DFT results

- Ba2Cd2Sb3 [C2/m, #12], point defect Zn_Cd (site 1 of 2), 1-in-8 replacement: HSE (remark: doubtful: it includes the strain energy of another functional's geometry) substitution energy E_sub 0.20 eV
- Ru3CuAl2 [P-3m1], (11-20) surface, 8.4 Å film: HISS calculated band gap 0.00 eV
- Sr4Ag [I4/m, #87], (001) surface plane, thickness t = 8.1 Å: r²SCAN+D3(BJ)-ATM+SOC work function 2.65 eV
- PtTiAl3 [P3m1, #156]: r²SCAN volume 17.2 Å3/atom
- UFe8Al4 [C2/m, monoclinic], neutral uranium antisite on the iron site (site 2 of 2), 26-atom supercell, elemental reference states: GGA-PBEsol (remark: doubtful) formation enthalpy -1.41 eV
- Cr2Mn [P-3m1, #164], (10-10) surface plane, thickness t = 10.2 Å: BLYP mean density of states in a window of roughly ±0.2 eV centred on EF 1.398 states/eV per atom
- ZrSnS2Te2 [P-3m1, #164], neutral point defect H_i, 24-atom host supercell, chemical potentials taken from the elemental phases: PET-OMat-S (machine-learned potential) (remark: doubtful: it includes the strain energy of another functional's geometry) formation enthalpy 0.49 eV
- AlPSiS [P3m1, #156], 2D slab, 2 layers thick: HSE06+D3 calculated band gap 1.65 eV
- Pd4Te [Fdd2, #43]: r²SCAN mean density of states in a window of roughly ±0.4 eV centred on EF 0.628 states/eV per atom
- MgRuIrSn [F-43m, #216], (110) surface plane, thickness t = 8.9 Å: DFT-LDA calculated band gap 0.00 eV
- CdHg4S2Se3 [Imm2, #44], (010) surface plane, thickness t = 8.5 Å: HSE VBM depth below vacuum 5.99 eV
- YAgAl4Ge2 [R-3m, #166]: SevenNet-0 (machine-learned potential) (remark: without LO-TO splitting) highest phonon wavenumber at q = 0 (without LO–TO splitting) 281 cm^-1